Simulation summary

| formula | space group | functional | energy of formation [eV/atom] |
|---|---|---|---|
| BaNi2Cu3 | Cmcm | DFT-r2SCAN | 0.0 |
| Sc5SbTe4 | Immm, orthorhombic | r2SCAN+rVV10 | -1.3 |
| Y3V2N6 | I4/mmm, tetragonal | DFT-r2SCAN | -1.6 |
| NpSbBr6 | C2, monoclinic | r2SCAN+rVV10 | -1.3 |